First-principles data

Compound; Case; Theory; Remark; Work function of the uncoated surface [eV]
Cu(111) (clean surface); ordered monolayer of the phosphonic acid C12H27O3P (R-PO(OH)2 → RPO3* + H2, R = dodecyl), surface density 5.21 molecules per nm², 2 in each cell; optB88-vdW on rev-vdW-DF2 geometries; "not checked against measurements; noisy by about 0.05 eV"; 5.09
Mo(110) (clean surface); ordered monolayer of the carboxylic acid C12H24O3 (R-COOH → RCOO* + ½ H2, R = 11-hydroxyundecyl), surface density 3.58 molecules per nm², 1 in each cell; BEEF-vdW on rev-vdW-DF2 geometries; not checked against measurements; 4.79
Ir(111) (clean surface); ordered monolayer of the phosphonic acid C8H19O3P (R-PO(OH)2 → RPO3H* + ½ H2, R = octyl), surface density 4.49 molecules per nm², 2 in each cell; rev-vdW-DF2; not checked against measurements; 5.78
bare Ru(0001); ordered monolayer of the phosphonic acid C6H7O3P (R-PO(OH)2 → RPO3* + H2, R = phenyl), 3.17 molecules per nm², 1 per cell; optB88-vdW on rev-vdW-DF2 geometries; "not checked against measurements; noisy by about 0.05 eV"; 5.32
W(110) (clean surface); ordered monolayer of the carboxylic acid C12H24O2 (R-COOH → RCOO* + ½ H2, R = undecyl), surface density 3.54 molecules per nm², 1 in each cell; optB88-vdW on rev-vdW-DF2 geometries; "not checked against measurements; noisy by about 0.05 eV"; 5.06
Co(0001) (clean surface); ordered monolayer of the alkyne C10H18 (R-C≡CH → RCC* + ½ H2, R = octyl), surface density 5.44 molecules per nm², 2 in each cell; optB88-vdW on rev-vdW-DF2 geometries; "not checked against measurements; noisy by about 0.05 eV"; 5.23
Pt(111) (clean surface); ordered monolayer of the thiol C12H10S (R-SH → RS* + ½ H2, R = biphenyl-4-yl), surface density 4.28 molecules per nm², 2 in each cell; optB88-vdW on rev-vdW-DF2 geometries; "not checked against measurements; noisy by about 0.05 eV"; 5.99
bare TiN(100); ordered monolayer of the carboxylic acid C13H26O2 (R-COOH → RCOO* + ½ H2, R = dodecyl), 3.2 molecules per nm², 2 per cell; optB88-vdW on rev-vdW-DF2 geometries; "not checked against measurements; noisy by about 0.05 eV"; 3.19